Computed values

At the PBEsol level, neutral V_Ge in La2RhAl4Ge2 [No. 12] (36-atom supercell, elemental reference states) shows a formation energy of 2.45 eV.
According to SevenNet-0+D3(BJ) (machine-learned potential), Sr2CdTeO6 [C2/m] has a bulk modulus of 114 GPa.
At the PET-MAD-S 1.6 (machine-learned potential) level, Nb2Ta3Al [No. 166] shows a shear modulus (Hill average) of 72.09 GPa, a Young's modulus (Hill average) of 188.2 GPa, an elastic constant C11 of 257.1 GPa, an elastic constant C12 of 114.5 GPa, an elastic constant C13 of 107.7 GPa and an elastic constant C33 of 274.2 GPa.
According to PBEsol, neutral Cu_i in ordered Ga0.25Al0.75P0.75As0.25 [No. 8] (32-atom supercell, elemental reference states) has a formation energy of 1.70 eV.
According to HSE06, KRhSeS [No. 12] has a volume of 21.5 Å³/atom.
At the r²SCAN level, a neutral N interstitial in Mg14AgIn [P4/mmm] (32-atom cell, from the pure elements) shows a formation energy of -1.54 eV.
At the PBEsol level, the (100) surface of CaFeSn3 [I4mm] (7.1 Å film) shows a calculated band gap of 0.00 eV.
According to PBEsol, a (100) surface slab of HfGeTe (t ≈ 10 Å, outermost Ge atoms replaced with Si) has a calculated band gap of 0.00 eV.